Computed values

compound	system	experiment	functional	remark	result
Sc in place of Ni at the interface of NiSi0.5Ge0.5(010) on Si0.5Ge0.5(001)	0.81×10¹⁴ per cm²	-	DFT-r2SCAN	another sort of site lies lower; an idealized interface; this method failed its lab check	segregation energy (from the interior of NiSi0.5Ge0.5) -1.39 eV; shift of the electron barrier (doped less clean) -0.06 eV
Pt(111) on TiO2(001) (anatase structure)	-	Pt on TiO2 (rutile): Schottky barrier for electrons = 0 eV (n-type, in hydrogen atmosphere)	r2SCAN+rVV10 with HSE06 band edges	-	electron barrier 0.85 eV